DFT results

[HSE06 hybrid DFT] monoclinic Sb2O2BrCl [Pm, No. 6]: calculated direct band gap = 3.12 eV
[r2SCAN+rVV10] Th2AsON [P3m1]: calculated direct band gap = 1.34 eV